DFT results

Task: estimate the r²SCAN+rVV10 result for a single Cu adatom on W(110) with Mg in a quarter of its top layer (remark: the added element's arrangement is assumed).
Answer: shortest adatom–W bond length at the saddle point of the hop with the lowest activation energy 2.35 Å, adatom z coordinate at the saddle point of the easiest hop, with the clean surface's topmost atom at z = 0 1.45 Å, Bader charge in the transition state (TS) of the easiest hop -0.38 e and magnitude of the adatom's Hirshfeld spin moment at the transition state of the lowest-barrier hop 0.00 μB